Computed values

| compound | space group | system | method | remark | result |
|---|---|---|---|---|---|
| BaLaScO₄ | I4mm | - | r2SCAN meta-GGA | signs depend on the cell's orientation | d31 coefficient for second-harmonic generation -2.36 pm/V; d33 coefficient for second-harmonic generation -1.97 pm/V |
| BaCrSe₂F | P2₁/m | T = 600 K | r2SCAN meta-GGA | - | median speed of heat-carrying phonons along the highest-κ direction 1.7 km s⁻¹; median phonon lifetime (heat-carrying modes, κ_max direction) 2.2 ps |
| Ti₅C₄O | R3̄m | - | r2SCAN meta-GGA | - | superconducting gap parameter Δ 4.6 meV; superconducting gap spread 32 %; λL 74 nm; coherence length 7.8 nm; phonon-enhanced Sommerfeld coefficient 22 mJ/(K² mol of formula units); N(EF) for both spins 0.45 per eV per atom |
| Cs₂Pb(NO₃)₂Cl₂ | I4₁/amd | holes | r2SCAN + SOC | - | thermopower S with 1e+18 carriers/cm³ at 300 K 472 μV K⁻¹; thermopower S with 1e+19 carriers/cm³ at 300 K 274 μV K⁻¹; thermopower S with 1e+20 carriers/cm³ at 300 K 86 μV K⁻¹ |